{"compound": "interstitial O near the interface of amorphous Al2O3 on β-Ga2O3(-201)", "system": "0.7 Å into the β-Ga2O3 from interface 1, bonded to 3 Ga at charge +1, bonded to 3 Ga at charge -2", "method": "TASK", "remark": "one site in one model; shallow levels aren't counted; the defect moves or rebonds away from this site; its depth differs with its charge", "stable charge with the Fermi level at the VBM of β-Ga2O3 [e]": 1, "stable charge with the Fermi level at the CBM of β-Ga2O3 [e]": -2}